DFT results

1. HfO2 (space group Pca21), Sc on Hf's site next to Si on Hf's site: r²SCAN (remark: the host may rearrange around Sc_Hf–Si_Hf(+2); the host may rearrange around Sc_Hf(+1)) binding energy (positive if they attract) (Sc_Hf(+1) + Si_Hf(+1) → Sc_Hf–Si_Hf(+2)) 0.17 eV